Computed values

## L12 Rh3Ti, arsenic at the titanium position (As(Ti)), 1 in 8
PET-OMat-S (machine-learned potential) results
substitutional energy: 1.84 eV

## GaAu2Zr in Fm-3m, copper at the gold position (Cu(Au)), 1 in 16
hybrid DFT (HSE06) results
substitutional energy: 0.38 eV

## Pb7S3Se4 in Cm, arsenic at the selenium position (As(Se)) (site 1 of 4), 1 in 12
DFT (PBEsol) results
remark: doubtful
substitutional energy: 1.68 eV

## Pt2Al3 in P-3m1, Ru substituting for Pt, 1 in 18
rSCAN results
remark: doubtful: it includes the strain energy of another functional's geometry
substitutional energy: 1.34 eV

## BaSrS2O8 in P-3m1, Cl substituting for O (1-fold site), 1 in 24
SevenNet-l3i5 (machine-learned potential) results
substitutional energy: 2.27 eV

## AlB2-type hafnium diboride, rhenium at the hafnium position (Re(Hf)), 1 in 8
SCAN results
remark: doubtful: it includes the strain energy of another functional's geometry
substitutional energy: 3.97 eV

## Al4Ni3Ru in P4/mmm, platinum at the nickel position (Pt(Ni)) (next to 8 Al and 6 Ni), 1 in 12
DFT (PBEsol) results
substitutional energy: -0.61 eV

## barium peroxide (BaO2) in Cmce, fluorine at the oxygen position (F(O)) (site 1 of 2), 1 in 16
DFT (PBEsol) results
substitutional energy: -2.01 eV

## Mg2AgInTe4 in I-42m, Cd substituting for In, 1 in 5
AM05 results
remark: doubtful: it includes the strain energy of another functional's geometry
substitutional energy: 0.74 eV

## yttrium orthoaluminate perovskite, germanium at the oxygen position (Ge(O)) (5-fold site), 1 in 24
vdW-DF-cx results
remark: doubtful: it includes the strain energy of another functional's geometry
substitutional energy: 12.63 eV

## Cu2CaO4 in Pmna, cadmium at the copper position (Cd(Cu)), 1 in 8
PET-OMat-S (machine-learned potential) results
substitutional energy: 0.70 eV

## Zn2CuPd in P4/mmm, platinum at the palladium position (Pt(Pd)), 1 in 8
DFT (r2SCAN) results
substitutional energy: -0.22 eV

## Au2Nb in P6/mmm, indium at the niobium position (In(Nb)), 1 in 9
DFT (PBEsol) results
remark: doubtful
substitutional energy: 1.14 eV

## ordered Rb1.5Na0.5WO4 in P-3m1, chlorine at the oxygen position (Cl(O)) (2-fold site), 1 in 24
DFT (r2SCAN) results
substitutional energy: 2.91 eV

## kesterite silver zinc tin sulfide, lead at the tin position (Pb(Sn)), 1 in 4
SCAN results
remark: doubtful: it includes the strain energy of another functional's geometry
substitutional energy: 1.08 eV

## NaHgPbSb in F-43m, Sn substituting for Sb, 1 in 8
OFR2 results
remark: doubtful
substitutional energy: 0.45 eV

## alpha-nickel molybdate, platinum at the nickel position (Pt(Ni)) (site 2 of 2), 1 in 4
DFT (r2SCAN) results
substitutional energy: 3.43 eV

## scheelite-type LuVO4 in I41/a, Ba substituting for Lu, 1 in 4
DFT (PBEsol) results
substitutional energy: 4.58 eV

## Y4PtIn3 in P4/mmm, Au substituting for Pt, 1 in 4
r2SCAN+SOC results
remark: doubtful: it includes the strain energy of another functional's geometry
substitutional energy: 0.52 eV

## Cu3Zn in I4/mmm, Cd substituting for Zn, 1 in 9
MACE-MPA-0 (machine-learned potential) results
substitutional energy: 0.64 eV

## TlCsTe in P3m1, mercury at the thallium position (Hg(Tl)), 1 in 9
hybrid DFT (HSE06) results
substitutional energy: 0.66 eV

## CdClI, fluorine at the chlorine position (F(Cl)) in a sheet, 1 in 12
r2SCAN+SOC results
remark: doubtful: it includes the strain energy of another functional's geometry
substitutional energy: -1.42 eV

## sulphur trioxide (SO3) in P21/c, selenium at the oxygen position (Se(O)) (site 2 of 3), 1 in 24
DFT-LDA results
remark: doubtful: it includes the strain energy of another functional's geometry
substitutional energy: 3.46 eV

## Cu5Y4La in P4/mmm, zirconium at the yttrium position (Zr(Y)) (site 2 of 2), 1 in 16
DFT (PBEsol) results
substitutional energy: 0.32 eV